Computed values

CuPtSb [Cmce, No. 64], (010) facet, d_slab = 12.0 Å; r²SCAN; surface energy: 0.91 J m⁻²
Ag3Cu2Al3 [R3m, No. 160], (11-20) facet, d_slab = 7.1 Å; LDA (remark: doubtful: it includes the strain energy of another functional's geometry); surface energy: 1.28 J m⁻²
HfTiN [P3m1, No. 156], (11-20) facet, d_slab = 9.3 Å; r2SCAN+SOC (remark: doubtful: it includes the strain energy of another functional's geometry); surface energy: 2.39 J m⁻²
Ni2SnSb [Pbcm, No. 57], (100) facet, d_slab = 7.9 Å; LDA (remark: doubtful: it includes the strain energy of another functional's geometry); surface energy: 1.51 J m⁻²
YIr3 [C2/m, No. 12], (100) facet, d_slab = 8.6 Å; r²SCAN; surface energy: 2.09 J m⁻²
Sr3Mg2Au3Sn [Amm2, No. 38], (010) facet, d_slab = 20.2 Å; HSE12s (remark: doubtful: it includes the strain energy of another functional's geometry); surface energy: 0.78 J m⁻²
NiZnAl4 [I41/amd, No. 141], (110) facet, d_slab = 10.2 Å; SevenNet-l3i5 (machine-learned potential); surface energy: 1.13 J m⁻²
Pt5Al [P4/mmm], (110) surface, 7.9 Å film; LDA (remark: doubtful: it includes the strain energy of another functional's geometry); surface energy: 2.20 J m⁻²